DFT results

Ru monomer on Mo(211)
functional: transition-state theory on RPBE with r2SCAN+rVV10's prefactor
remark: the same calculation in r2SCAN+rVV10 missed its lab check on barriers; the prefactor is assumed, and may be tenfold off
site-exchange rate per path with a top-layer atom, 25 °C: 2.7e-10 s⁻¹
site-exchange rate per path with a top-layer atom, 100 °C: 7.2e-06 s⁻¹
site-exchange rate per path with a top-layer atom, 250 °C: 0.78 s⁻¹
site-exchange rate per path with a top-layer atom, 400 °C: 490 s⁻¹